formula, space group, functional, result
InAlO3, C2/m, Boltzmann equation in r²SCAN, "Wigner coherence term as a fraction of the total lattice thermal conductivity at 300 K (r2SCAN, Boltzmann transport) 1.08 %; anisotropy factor κ_lat(max)/κ_lat(min) at T = 300 K from the BTE with the r2SCAN meta-GGA 2.40; lowest directional κ_L at 300 K (r2SCAN) 13.9 W/mK; r2SCAN BTE mode-averaged phonon linewidth normalized by frequency at 300 K 1.03 %; direction-averaged lattice contribution to the thermal conductivity at 300 K from Boltzmann transport theory at the r2SCAN level 23.10 W/mK"
CaRhIr, "P4122, tetragonal", DFT-r2SCAN, formation energy from the elements -0.49 eV atom⁻¹
RaSiO3, "P212121, orthorhombic", DFT-r2SCAN, volumetric mass density 5.88 g/cc; E_hull (compound itself excluded from the hull) -10 meV atom⁻¹; crystal binding energy relative to isolated atoms 6.10 eV atom⁻¹
MgCrCo2P2, P21/m, DFT-r2SCAN, average volume per atom 12.2 Å3/atom
CaCeN2, "R-3m, rhombohedral", DFT-r2SCAN, volumetric mass density 5.51 g/cc; crystal binding energy relative to isolated atoms 5.43 eV atom⁻¹
LaMo3O6, "P-1, triclinic", DFT-HSE06, calculated band-gap energy 1.62 eV
Ga7AlSb4As4(412), "Pm, monoclinic", r²SCAN+rVV10, specific surface energy 0.75 J/m2
Pt2Sn5, R-3m, DFT-r2SCAN, total magnetic moment per atom 0.00 Bohr magnetons per atom
Sr4Si4C3, "P21, monoclinic", DFT-r2SCAN, incompressibility 43 GPa
Ta3Au4Cd3, "P4/mmm, tetragonal", DFT-PBEsol, incompressibility 143 GPa
TiGe, Cmcm, DFT-r2SCAN, formation energy from the elements -0.62 eV atom⁻¹
LiAl3SnSb2, "Imm2, orthorhombic", HSEsol, formation energy from the elements -0.23 eV atom⁻¹